Simulation summary

Task: estimate the DFT (PBEsol) result for an α-nickel sulphide(10-10) slab (11.8 Å film).
Answer: work function 5.38 eV

Task: estimate the r2SCAN meta-GGA result for a tetragonal RhLaGe3(100) slab (space group I4mm) (6.6 Å film).
Answer: work function 3.97 eV